First-principles data

| Formula | Symmetry | System | Method | Result |
|---|---|---|---|---|
| Nb₆TlIn | Pm3̄, cubic | SL with (m, n) = (1, 1) | SG4 | average volume per atom 18.3 Å^3/atom |
| HfZrSSe3 | Pm | - | r²SCAN+D3(BJ) | average bond length from Hf to its 6 closest atoms 2.641 Å |
| Rh₄Co₂Al₃Pt₃ | Cmmm, orthorhombic | SL with (m, n) = (1, 1) | DFT (r2SCAN) | average DOS within approximately ±0.4 eV of the Fermi level 0.769 states/eV per atom; spin polarisation near the Fermi level -39.23 %; largest on-site spin moment 1.878 μB |
| Ba₂CPNIBr | Cm, monoclinic | SL with (m, n) = (1, 1) | DFT-PBEsol | average volume per atom 31.6 Å^3/atom |
| CrB | Cmcm | - | LAK | average DOS within approximately ±0.4 eV of the Fermi level 0.601 states/eV per atom |
| HfZrB4 | P6/mmm | 1 + 1 superlattice | DFT-PBEsol | compression modulus 256 GPa |
| bismuth tantalate (BiTaO₄) | I4₁/amd, tetragonal | - | DFT-PBEsol | E_form -2.14 eV atom⁻¹ |
| ordered Ba₀.₅Sr₀.₅CuGe₂ | Amm2, orthorhombic | SL with (m, n) = (1, 1) | DFT-PBEsol | average DOS within approximately ±0.4 eV of the Fermi level 0.397 states/eV per atom |